DFT results

We ran r2SCAN on a-In-Si-O (In:Si = 5:1) containing an H_i defect (155-atom supercell, sample 2) (remark: a learned potential made the glass; the activation energy is too high, to judge by measurements on In-Ga-Zn oxides) and found that its long-range Em from the lowest-energy site in the +1 charge state is 1.18 eV.